Simulation summary

compound	space group	case	functional	remark	result
Ba₂HgO₆Ta	Fm3̄m	(331) facet	r2SCAN+rVV10	-	surface energy γ 1.04 J/m²
CoNiSiP	Pmc21	spin-orbit: if heavy	r2SCAN with the coupling to phonons	-	r2SCAN electronic specific heat coefficient γ, including any spin-orbit correction 3.66 mJ/(mol K²)
AsCd₂I	I4̄2d	-	G0W0 with spin-orbit coupling	-	calculated bandgap 1.51 eV
Ba₅Co₂N₄	P4/ncc	-	r2SCAN	-	modulus of rigidity (G) 18 GPa; elastic modulus (E) 48 GPa
Sr7Bi3O2	I4/mmm	-	the Boltzmann equation for a metal (r2SCAN, scaled by Ziman's formula, with PBEsol's spin-orbit correction)	-	ρph(77 K) from Ziman's formula (r2SCAN, with any SOC correction) 22.19 μΩ cm
B₄DyFe	Cmmm	double counting: fixed, bands: r2scan, kelvin: 600, wavelength: 5000	r2SCAN+DMFT at 600 K with a fixed double counting	4f levels left out	calculated paramagnetic-state gap in the dynamical mean-field theory calculation of optical properties 0.0 eV; DMFT-calculated reflectivity R at λ = 5000 nm 84 %; α_DMFT(λ = 5000 nm) 25.1 per μm; optical spectral weight ratio SW_DMFT/SW_band (0.5 eV cutoff) 95 %; solar absorptance αs of a planar surface (DMFT) 53 %; DMFT luminous transmittance of a 10 nm thick metallic film 30 %
As₂Rh₂SiTe	P2₁	-	HSEsol	-	formation enthalpy -0.72 eV atom⁻¹
HfOS (hafnium oxysulfide)	P2₁3	-	HSE06	-	calculated bandgap 3.99 eV